First-principles data

[r2SCAN+rVV10] freestanding (111)-oriented cubic fluorite CeO2 (Fm-3m) film 5 cation layers thick, with 3 NH3 taken up on each face per 51 Å² cell (remark: not checked against measurements; some molecules are loosely bound and turn easily; sensitive to the arrangement of H): vacuum-level difference ΔE_vac between the two sides (absolute value) = 0.01 eV, ionisation energy minus that of the adsorbate-free film (taken from the bulk valence band edge, mean of both sides) = -1.45 eV
[harmonic transition-state theory on rev-vdW-DF2] reaction Ti(CH3)2Cp2* → Ti(CH3)2(Cp)* + (Cp)* on Si-terminated C54-TiSi2(111) precovered with 8.8 Cl per nm², 1.82 nm² cell (remark: this method missed its lab check on clean surfaces' barriers; the barrier may be far too high, as the path may not begin at the reactant's lowest pose; the surface itself rearranges; counts from the reactant's rearranged layer; the top may be too high, as its layer is in a higher form than the reactant's; may include a further rebuilding of the surface; a lower path may have been missed; only an estimate, as no saddle converged; may be too fast, as any rise to the separated fragments isn't counted): log10 of the probability of reaction per impinging gas molecule at 300 °C, provided the layer does not block it = -15.9